1. loss of one H atom from adsorbed CH2CO to the Ni(111) surface, leaving CHCO* and H*: rev-vdW-DF2 C-H distance in the transition state (breaking bond) 1.39 Å, magnitude of the transition state's imaginary frequency (rigid slab) 615 cm-1, net Bader charge on the adsorbate in the transition state -0.70 e, zero-point correction to the forward barrier -0.16 eV
2. reaction CH2C(C)C* + O* → CHC(C)C* + OH* on the Ru(10-15) surface: rev-vdW-DF2 C-H distance in the transition state (breaking bond) 1.51 Å, H-O distance in the transition state (forming bond) 1.15 Å, magnitude of the transition state's imaginary frequency (rigid slab) 1253 cm-1, net Bader charge on the adsorbate in the transition state -1.73 e, zero-point correction to the forward barrier -0.17 eV
3. cyclo[CCHCHCHCHCH]* + * → cyclo[CCCHCHCHCH]* + H* over Rh(211): rev-vdW-DF2 C-H distance in the transition state (breaking bond) 1.59 Å, magnitude of the transition state's imaginary frequency (rigid slab) 808 cm-1, net Bader charge on the adsorbate in the transition state -0.42 e, zero-point correction to the forward barrier -0.16 eV
4. reaction Mo(PhEt)* + O* → Mo(cyclo[C(CHCH3)CHCHCHCHCH])* + OH* on Mo(111), PhEt: ethylbenzene: rev-vdW-DF2 C-H distance in the transition state (breaking bond) 1.45 Å, H-O distance in the transition state (forming bond) 1.28 Å, magnitude of the transition state's imaginary frequency (rigid slab) 1463 cm-1, net Bader charge on the adsorbate in the transition state -1.08 e, zero-point correction to the forward barrier -0.15 eV
5. H atom transfer from adsorbed CHCC to the Si-terminated TaSi2(10-12) surface, leaving CCC*: rev-vdW-DF2 (remark: the surface itself rearranges) C-H distance in the transition state (breaking bond) 1.70 Å, magnitude of the transition state's imaginary frequency (rigid slab) 1023 cm-1, net Bader charge on the adsorbate in the transition state -2.94 e, zero-point correction to the forward barrier -0.17 eV
6. cyclo[CH2CH2CH2CH2CH]* + * → cyclo[CH2CH2CH2CHCH]* + H* on IrAl(110) (Al/Ir-terminated): rev-vdW-DF2 C-H distance in the transition state (breaking bond) 1.58 Å, magnitude of the transition state's imaginary frequency (rigid slab) 681 cm-1, net Bader charge on the adsorbate in the transition state -0.17 e, zero-point correction to the forward barrier -0.14 eV
7. hydrogen transfer from adsorbed CH3 to the Si-terminated HfSi(210) surface (b < c < a setting) to form adsorbed CH2: rev-vdW-DF2 C-H distance in the transition state (breaking bond) 1.71 Å, magnitude of the transition state's imaginary frequency (rigid slab) 1067 cm-1, net Bader charge on the adsorbate in the transition state -1.10 e, zero-point correction to the forward barrier -0.16 eV
8. reaction of a surface-bound acac ligand with one O adatom yielding surface-bound CH3C(O)CHC(CH2)O and OH on the (111) face of Pt, acac: acetylacetonate: rev-vdW-DF2 (remark: the barrier may be too low, as DFT didn't follow the whole path) C-H distance in the transition state (breaking bond) 1.59 Å, H-O distance in the transition state (forming bond) 1.10 Å, magnitude of the transition state's imaginary frequency (rigid slab) 266 cm-1, net Bader charge on the adsorbate in the transition state -0.85 e, zero-point correction to the forward barrier -0.11 eV
9. CH3CH2CH2(ads) → CH3CHCH2(ads) + H(ads) on Si-terminated tetragonal MoSi2(112): rev-vdW-DF2 (remark: the barrier may be too low, as DFT didn't follow the whole path) C-H distance in the transition state (breaking bond) 1.98 Å, magnitude of the transition state's imaginary frequency (rigid slab) 410 cm-1, net Bader charge on the adsorbate in the transition state -0.70 e, zero-point correction to the forward barrier -0.19 eV
10. the reaction CH3CH2CH* → CH3CH2C* + H* on Ir(211): rev-vdW-DF2 C-H distance in the transition state (breaking bond) 1.40 Å, magnitude of the transition state's imaginary frequency (rigid slab) 568 cm-1, net Bader charge on the adsorbate in the transition state -0.13 e, zero-point correction to the forward barrier -0.12 eV
11. reaction CH3C* + O* → CH2C* + OH* on the Cu(111) surface: rev-vdW-DF2 C-H distance in the transition state (breaking bond) 1.31 Å, H-O distance in the transition state (forming bond) 1.37 Å, magnitude of the transition state's imaginary frequency (rigid slab) 1383 cm-1, net Bader charge on the adsorbate in the transition state -1.18 e, zero-point correction to the forward barrier -0.15 eV
12. the reaction CH3CHCH2* → CH3CHCH* + H* on Si-terminated C49-TiSi2(021) (axes a < c < b): rev-vdW-DF2 (remark: the barrier may be too low, as DFT didn't follow the whole path) C-H distance in the transition state (breaking bond) 1.79 Å, magnitude of the transition state's imaginary frequency (rigid slab) 59 cm-1, net Bader charge on the adsorbate in the transition state -1.90 e, zero-point correction to the forward barrier -0.18 eV
13. decomposition of chemisorbed or physisorbed CH3CHCHC to surface-bound CH2CHCHC and H on Al/Ni-terminated NiAl(110): rev-vdW-DF2 C-H distance in the transition state (breaking bond) 1.63 Å, magnitude of the transition state's imaginary frequency (rigid slab) 731 cm-1, net Bader charge on the adsorbate in the transition state -1.52 e, zero-point correction to the forward barrier -0.19 eV
14. reaction CH3CH2C(O)CCHCHCH* + O* → CH3CH2C(O)CCHCHC* + OH* on the Co(0001) surface: rev-vdW-DF2 C-H distance in the transition state (breaking bond) 1.45 Å, H-O distance in the transition state (forming bond) 1.27 Å, magnitude of the transition state's imaginary frequency (rigid slab) 1554 cm-1, net Bader charge on the adsorbate in the transition state -2.07 e, zero-point correction to the forward barrier -0.11 eV
15. cyclo[CCHCHCHCH]* → cyclo[CCCHCHCH]* + H* on the Si-terminated (110) surface of Mo3Si: rev-vdW-DF2 C-H distance in the transition state (breaking bond) 1.60 Å, magnitude of the transition state's imaginary frequency (rigid slab) 891 cm-1, net Bader charge on the adsorbate in the transition state -1.50 e, zero-point correction to the forward barrier -0.15 eV
16. cyclo[C(CH3)CH2CH2CH2CH2]* + * → cyclo[C(CH3)CH2CH2CH2CH]* + H* on Al3Sc(111) (Al/Sc-terminated): rev-vdW-DF2 C-H distance in the transition state (breaking bond) 1.48 Å, magnitude of the transition state's imaginary frequency (rigid slab) 797 cm-1, net Bader charge on the adsorbate in the transition state -0.69 e, zero-point correction to the forward barrier -0.14 eV